Ti2Sn6S2AsSe13 (Cm)
functional: BEEF-vdW
density of states within about 0.4 eV of the Fermi level: 0.307 states/eV per atom

Nb2Co3Cu (R-3m), neutral copper monovacancy, 24-atom supercell
functional: PBEsol+DMFT
largest lasting moment of a d shell in the paramagnet: 0.503 μB
largest instantaneous moment of a d shell: 1.771 μB

hexagonal HfB2, substitutional bromine on the boron site, 1-in-16 replacement
functional: vdW-DF3-opt1
remark: doubtful: it includes the strain energy of another functional's geometry
substitution energy: 9.50 eV

MgLaAg2 (P63/mmc), (10-10) facet, 4.2 Å thick film
functional: PET-OMAD-S (machine-learned potential)
surface energy: 1.08 J/m2

Hg5Zn2Se2Te5 (Cm), substitutional indium on the mercury site (site 5 of 5), 1-in-15 replacement
functional: HSE06
computed gap between filled and empty levels: 0.000 eV

TaRu2Fe (Fm-3m), (110) facet, 4.3 Å thick film
functional: vdW-DF2
density of states within about 0.2 eV of the Fermi level: 1.183 states/eV per atom
spin polarisation near the Fermi level: -0.65 %
largest spin moment on one atom: 2.962 μB

Zr6VGa2, (10-10) surface slab, ~13 Å thick, indexed on the ordered crystal's axes
functional: LDA
work function: 3.90 eV

L12 YbAl3
functional: r2SCAN+D3(BJ)+SOC
density of states within about 0.2 eV of the Fermi level: 1.931 states/eV per atom
mean Fermi velocity: 1.208 10⁵ m/s

PdNiIn2 (Fm-3m), neutral nickel monovacancy, 32-atom cell, chemical potentials of the pure elements
functional: PBEsol
formation energy: -0.03 eV

Tl7InTe4 (P3m1)
functional: PBEsol
energy of mixing from In2Te and Tl2Te in the P-3m1 structure: 0.041 meV/atom

Mg3Zr2 (R-3m)
functional: PET-MAD-S 1.6 (machine-learned potential)
formation energy: 0.03 eV/atom

RhPt5, (100) surface slab, thickness ≈ 10 Å
functional: LDA
work function: 5.97 eV

V7Co (I4/mmm), (100) facet, 4.1 Å thick film
functional: HSE12s
work function: 4.66 eV

ordered In0.6Al0.4P0.6Sb0.4 (Imm2)
functional: N12-SX
computed band gap: 1.35 eV

Ta2NbP3, (10-10) surface slab, ~10 Å thick ({11-20} of the parent hexagonal lattice)
functional: PBEsol
lattice constant a: 5.689 Å
lattice constant b: 9.958 Å
mean distance to the nearest neighbour: 2.480 Å
height between the outermost atoms: 8.282 Å

Ti4InC2P (P-6m2), (11-20) facet, 4.7 Å thick film
functional: PBEsol
density of states within about 0.2 eV of the Fermi level: 0.687 states/eV per atom